First-principles data

compound	case	method	remark	Bader charge of Co (ground state) [e]	Bader charge of Co (with the core hole, counting its charge) [e]	local spin moment of Co (ground state) [μB]	local spin moment of Co (with the core hole) [μB]
bare Co(0001) surface	surface Co atom (bonded to 9 Co, and to Cl of the adsorbate; level with the adsorbate-free surface's top heavy atom; one of 3 alike) beside the adsorbed product of the step SiCl4 → SiCl3* + Cl*, coverage 1.19 per nm²	r2SCAN on r2SCAN+rVV10 geometries	the product may have lower forms	0.14	0.01	1.86	0.52